Q: What does r2SCAN ΔSCF on r2SCAN+rVV10 geometries give for a surface O atom (bonded to Si, and to C of the adsorbate; 2.2 Å below the adsorbate-free surface's top heavy atom) beside reacted MeCHO (inserted into a surface Si-O bond) on amorphous SiO$_{2}$ bearing 4.1 OH groups per square nanometer (θ = 0.69 nm⁻²) (remark: its lab check passed, but had no case like this; one small patch, and a learned potential made the glass; the surface is metastable, as it has a lower form; other products may be lower)?
A: The O 1s XPS peak position on a binding-energy scale zeroed at the adsorbate-free surface's vacuum level and calibrated with one measured line is 538.16 eV, the O 1s CLS relative to the substrate component is -0.04 eV, the initial-state component of the O 1s binding energy shift with respect to the substrate line is 0.04 eV and the final-state contribution to the O 1s core-level shift relative to the substrate peak is -0.08 eV.